Calculated properties

compound & space group & case & theory & Ir IS vs. Ir metal [mm/s] & quadrupole splitting (QS) at the Ir site [mm/s] & V$_{zz}$(Ir) [×10²¹ V/m²] & EFG asymmetry parameter η at the Ir site \\
\hline
Ca4IrSb & C2/c & 193Ir Mössbauer spectrum & r²SCAN & 1.55 & -4.87 & -30.7 & 0.41 \\
Y3Ir & Cmcm & 193Ir Mössbauer spectrum & r²SCAN & 2.54 & 3.52 & 22.2 & 0.42 \\